Formula  Case  Theory  Remark  Result
the reaction MoO2Br2* → MoO2Br* + Br* on Mo(110) precovered with 10.7 CO per nm²  1.12 nm² cell  optB88-vdW//rev-vdW-DF2  the same calculation in rev-vdW-DF2 missed its lab check on clean surfaces' barriers; it may split as it lands; the saddle has no imaginary mode on a rigid slab  activation energy from the adsorbed reactant 0.53 eV
reaction SiH4* → SiH3* + H* on Si-terminated MnP-type RhSi(011) (axes b < a < c) precovered with 4.4 CH2CHCH2 per nm²  slab cell with a surface area of 1.58 nm²  r2SCAN+rVV10//rev-vdW-DF2  the same calculation in rev-vdW-DF2 missed its lab check on clean surfaces' barriers; the saddle has no imaginary mode on a rigid slab; the saddle is mainly another motion than the bond's breaking  activation energy from the adsorbed reactant 0.72 eV; reverse activation energy relative to the separately adsorbed products 1.94 eV; transition-state energy referenced to the vapor-phase reactant 0.48 eV
reaction Zr(cyclo[C(CH3)CHCCHCH])(CH3O)(MeCp)(CH3)* → Zr(CH3O)(MeCp)(CH3)* + cyclo[C(CH3)CHCCHCH]* on Al-terminated D023-ZrAl3(110)  -  rev-vdW-DF2  this method missed its lab check  activation energy from the adsorbed reactant 0.45 eV
*Mo(NH3)(CO)6 → *Mo(CO)6 + *NH3 on β-Mo2N(001) (Mo/N-terminated)  -  r2SCAN+rVV10//rev-vdW-DF2  the same calculation in rev-vdW-DF2 missed its lab check; only an estimate, as no saddle converged  activation energy from the adsorbed reactant 0.65 eV